Calculated properties

F-doped MgZnO2 (Pmc2₁) with 1.56% of the O sites replaced by F (6.6×10²⁰ cm⁻³) (ordered alloy, periodic array of neutral dopants, site beside 2 Mg and 2 Zn, at the undoped r2SCAN lattice, site symmetry m) was studied in r²SCAN (remark: not checked against measurements; another form is close in energy, and other methods may prefer it), where its Δ(EF − E_CBM) on switching on spin-orbit coupling for the pristine host in the rigid-band approximation (RBA) at the same n-type carrier density equals 0.000 eV.
In-doped wurtzite CdS (P6₃mc) with 6.25% of the Cd sites replaced by In (1.2×10²¹ cm⁻³) (periodic array of neutral dopants, at the undoped r2SCAN+rVV10 lattice) was studied in r²SCAN (remark: not checked against measurements), where its Δ(EF − E_CBM) on switching on spin-orbit coupling for the pristine host in the rigid-band approximation (RBA) at the same n-type carrier density equals -0.002 eV.
InSb (F-43m) with Se on 1.56% of the Sb sites (2.3×10²⁰ cm⁻³) (periodic array of neutral dopants, at the undoped r2SCAN+rVV10 lattice) was studied in r²SCAN (remark: not checked against measurements), where its Δ(EF − E_CBM) on switching on spin-orbit coupling for the pristine host in the rigid-band approximation (RBA) at the same n-type carrier density equals -0.123 eV.
Within r2SCAN on r2SCAN+rVV10 geometries, Re-doped 2H-MoS2 (P63/mmc) with 4.17% of Mo sites substituted (7.7×10²⁰ cm⁻³) (bulk layered crystal, periodic array of neutral dopants, at the undoped r2SCAN+rVV10 lattice) (remark: not checked against measurements) is found to have a Δ(EF − E_CBM) on switching on spin-orbit coupling for the pristine host in the rigid-band approximation (RBA) at the same n-type carrier density of 0.000 eV.
Be-substituted GaP (F-43m, 1.56% Be occupancy on the Ga site, 3.9×10²⁰ cm⁻³) (periodic array of neutral dopants, at the undoped r2SCAN lattice) was studied in r²SCAN (remark: not checked against measurements), where its difference in Fermi level depth in the valence band (with SOC minus without, undoped host, rigid bands, equal hole count) equals 0.026 eV.
BAs (F-43m) with S on 6.25% of the As sites (2.3×10²¹ cm⁻³) (periodic array of neutral dopants, at the undoped r2SCAN lattice) was studied in r²SCAN (remark: not checked against measurements), where its Δ(EF − E_CBM) on switching on spin-orbit coupling for the pristine host in the rigid-band approximation (RBA) at the same n-type carrier density equals 0.000 eV.
Sn-substituted InSb (F-43m, 3.12% Sn occupancy on the Sb site, 4.5×10²⁰ cm⁻³) (periodic array of neutral dopants, at the undoped r2SCAN+rVV10 lattice) was studied in r²SCAN (remark: not checked against measurements), where its difference in Fermi level depth in the valence band (with SOC minus without, undoped host, rigid bands, equal hole count) equals 0.161 eV.
Within r²SCAN, P63mc InN containing 2.0×10²¹ cm⁻³ of O_N substitutional defects (6.25% of N sites) (periodic array of neutral dopants, at the undoped r2SCAN lattice) (remark: not checked against measurements) is found to have a Δ(EF − E_CBM) on switching on spin-orbit coupling for the pristine host in the rigid-band approximation (RBA) at the same n-type carrier density of -0.002 eV.
In2O3 (Ia-3) with Hf on 1.56% of the In sites (4.8×10²⁰ cm⁻³) (periodic array of neutral dopants, site beside 6 O, at the undoped r2SCAN lattice, site symmetry 2) was studied in r²SCAN (remark: not checked against measurements; another form is close in energy, and other methods may prefer it), where its Δ(EF − E_CBM) on switching on spin-orbit coupling for the pristine host in the rigid-band approximation (RBA) at the same n-type carrier density equals -0.001 eV.
Within r²SCAN, Zn2SnO4 (P4122) with Hf on 3.12% of the Zn sites (7.7×10²⁰ cm⁻³) (periodic array of neutral dopants, site beside 6 O, at the undoped r2SCAN lattice) (remark: not checked against measurements) is found to have a Δ(EF − E_CBM) on switching on spin-orbit coupling for the pristine host in the rigid-band approximation (RBA) at the same n-type carrier density of 0.000 eV.
Within r²SCAN, heavily Br-doped In2O3 (Ia-3) with 2.08% substitution on the O sublattice (9.5×10²⁰ cm⁻³) (periodic array of neutral dopants, at the undoped r2SCAN lattice) (remark: not checked against measurements) is found to have a Δ(EF − E_CBM) on switching on spin-orbit coupling for the pristine host in the rigid-band approximation (RBA) at the same n-type carrier density of -0.001 eV.
Within r2SCAN on r2SCAN+rVV10 geometries, Nb-doped 2H-MoTe2 (P63/mmc) with 2% of Mo sites substituted (2.6×10²⁰ cm⁻³) (bulk layered crystal, periodic array of neutral dopants, at the undoped r2SCAN+rVV10 lattice) (remark: not checked against measurements) is found to have a difference in Fermi level depth in the valence band (with SOC minus without, undoped host, rigid bands, equal hole count) of -0.013 eV.